When an O atom (neighbours Zn at 2.03 Å (which has 5 O), In at 2.04 Å (4 O), In at 2.13 Å (5 O); 2.52 Å from the defect) at an O vacancy (charge +2; the missing O was bonded to 3 In; nearest metals In at 2.2 Å, In at 2.3 Å, In at 2.6 Å, Ga at 3.3 Å and Zn at 3.7 Å) in low-density a-InGaZnO₄ model with ρ = 4.75 g·cm⁻³ (1 eV broadening, energy scale calibrated to ZnO's measured peak) is calculated with LAK with a full core hole on r2SCAN geometries (remark: not checked against measurements; a learned potential made the glass; includes a lasting rearrangement of the glass), the O K-edge σ_abs at peak 1 of 5 is 0.32 Mb, the O K-edge XANES peak height (absolute cross section, 2nd of 5 peaks) is 0.82 Mb, the O K-edge absorption cross section at the 3rd of 5 peaks is 0.79 Mb, the σ_peak (O K-edge, peak 4 of 5) is 0.64 Mb and the σ_peak (O K-edge, peak 5 of 5) is 0.52 Mb.